- triclinic Ge4SeS3 (space group P-1), Bi_Ge: the study of a defect (r²SCAN+rVV10, against HSE06's band edges) E_f(defect) at E_F = (E_V + E_C)/2 for the most favorable chemical potentials 0.71 eV
- monoclinic Ga3AlN4 (gallium aluminum nitride) (space group Cm), Zn_Al: the study of a defect (r²SCAN, against HSE06's band edges, with one trapped carrier's self-interaction removed) E_f(defect) at E_F = (E_V + E_C)/2 for the most favorable chemical potentials 1.44 eV
- 6H-SiC (space group P63mc), Mg on Si's site: the study of a defect (r²SCAN, against HSE06's band edges) E_f(defect) at E_F = (E_V + E_C)/2 for the most favorable chemical potentials 3.39 eV
- monoclinic Cu2HgSiTe3S (space group Cm), Na_i: the study of a defect (r²SCAN+rVV10, against HSE06's band edges) E_f(defect) at E_F = (E_V + E_C)/2 for the most favorable chemical potentials 1.31 eV, midgap interstitial formation energy E_form relative to the elemental phase -0.71 eV
- orthorhombic Cd4SeS3 (space group Pmn2_1), Ag_i: the study of a defect (r²SCAN, against HSE06's band edges) E_f(defect) at E_F = (E_V + E_C)/2 for the most favorable chemical potentials 0.69 eV, midgap interstitial formation energy E_form relative to the elemental phase 0.69 eV
- orthorhombic yttrium fluoride, Pt_Y: the study of a defect (r²SCAN, against HSE06's band edges) E_f(defect) at E_F = (E_V + E_C)/2 for the most favorable chemical potentials 1.31 eV
- β-cadmium diphosphide, Pd_i: the study of a defect (r²SCAN, against HSE06's band edges) E_f(defect) at E_F = (E_V + E_C)/2 for the most favorable chemical potentials 1.60 eV, midgap interstitial formation energy E_form relative to the elemental phase 0.65 eV
- orthorhombic ZrSnO4 (zirconium tin oxide) (space group Cmmm), Fe_i: the study of a defect (r²SCAN, against HSE06's band edges) E_f(defect) at E_F = (E_V + E_C)/2 for the most favorable chemical potentials 0.04 eV, midgap interstitial formation energy E_form relative to the elemental phase -0.04 eV
- tetragonal bismuth oxytelluride (space group I4/mmm), Cl_i: the study of a defect (r²SCAN, against HSE06's band edges) E_f(defect) at E_F = (E_V + E_C)/2 for the most favorable chemical potentials 2.52 eV, midgap interstitial formation energy E_form relative to the elemental phase 0.48 eV
- monoclinic Cu2GeO3 (space group Cc), N_O: the study of a defect (r²SCAN, against HSE06's band edges) E_f(defect) at E_F = (E_V + E_C)/2 for the most favorable chemical potentials 1.77 eV
- rhombohedral Ga7Te10 (gallium telluride) (space group R32), P_Te: the study of a defect (r²SCAN+rVV10, against HSE06's band edges) E_f(defect) at E_F = (E_V + E_C)/2 for the most favorable chemical potentials 0.46 eV
- pyrochlore scandium disilicate, Fe_i: the study of a defect (r²SCAN, against HSE06's band edges) E_f(defect) at E_F = (E_V + E_C)/2 for the most favorable chemical potentials 4.57 eV, midgap interstitial formation energy E_form relative to the elemental phase 4.57 eV